Simulation summary

compound  system  method  remark  EA (bulk band edge, mean of both faces) [eV]
unsupported 6-cation-layer Hf0.5Zr0.5O2 (100) slab cleaved from the antipolar Pbca phase  indexed with a = 10.0 Å, b = 5.2 Å, c = 5.1 Å, alternating Hf/Zr layers, coverage of 2 HF per 27 Å² surface cell on each side  r2SCAN+rVV10  not checked against measurements; sensitive to the arrangement of H; the k-mesh can miss a band edge  3.57